First-principles data

crystal; symmetry; system; functional; result
orthorhombic MoSr2O4; Pbca, #61; (100) slab, half a plane of O termination above Sr2MoO2; r2SCAN+U; outward displacement of the outermost O atoms relative to the slab centre -0.26 Å
tetragonal Al2BeSiN4; I-42m, #121; (102) slab, Al2BeSiN4 termination above Al2BeSiN4; r²SCAN; "outward displacement of the outermost N atoms relative to the slab centre -0.02 Å; outward displacement of the outermost Al atoms relative to the slab centre -0.15 Å; outward displacement of the outermost Si atoms relative to the slab centre -0.26 Å; outward displacement of the outermost Be atoms relative to the slab centre -0.24 Å"
cubic TaZrBa2O6; Fm-3m, #225; (100) slab, half a plane of Ba2O2 termination above ZrTaO4; r²SCAN; "outward displacement of the outermost O atoms relative to the slab centre -0.08 Å; outward displacement of the outermost Ba atoms relative to the slab centre -0.05 Å"
orthorhombic Co2LaAsN; Cmcm, #63; (100) slab, Co2LaAsN termination above Co2LaAsN; r²SCAN; "outward displacement of the outermost La atoms relative to the slab centre -0.22 Å; outward displacement of the outermost As atoms relative to the slab centre 0.10 Å; outward displacement of the outermost Co atoms relative to the slab centre -0.18 Å; outward displacement of the outermost N atoms relative to the slab centre -0.12 Å"